DFT results

At the rev-vdW-DF2 level, the reaction Ru(dmpd)2* → Ru(CH3C(CH2)CHC(CH2)CH2)(dmpd)* + H* on Ru(10-15) (dmpd: 2,4-dimethylpentadienyl) shows a TS C···H distance (bond cleavage) of 1.44 Å, a TS imaginary mode frequency with a frozen slab (absolute value) of 829 cm⁻¹, a net Bader charge on the adsorbate in the activated complex of -0.87 e and a change in forward activation energy on including zero-point energy of -0.10 eV.
According to rev-vdW-DF2, the reaction CH3C(CH2)CH3* → CH3C(CH2)CH2* + H* on Mo(321) has a TS C···H distance (bond cleavage) of 1.47 Å, a TS imaginary mode frequency with a frozen slab (absolute value) of 877 cm⁻¹, a net Bader charge on the adsorbate in the activated complex of -0.68 e and a change in forward activation energy on including zero-point energy of -0.13 eV.